## indium phosphide InP [P6_3mc], B4 structure, tensile axis ∥ [10-10], uniaxial stress state
r2SCAN results
transverse strain ε_⊥ orthogonal to [-12-10] and the load under an applied tensile strain of 1%: -0.2 %
transverse strain ε_⊥ orthogonal to [-12-10] and the load under an applied tensile strain of 2.5%: -0.5 %
transverse strain ε_⊥ orthogonal to [-12-10] and the load under an applied tensile strain of 5%: -0.9 %
transverse strain ε_⊥ orthogonal to [-12-10] and the load under an applied tensile strain of 7.5%: -1.5 %
transverse strain ε_⊥ orthogonal to [-12-10] and the load under an applied tensile strain of 10%: -2.0 %
transverse strain ε_⊥ orthogonal to [-12-10] and the load under an applied tensile strain of 12.5%: -2.5 %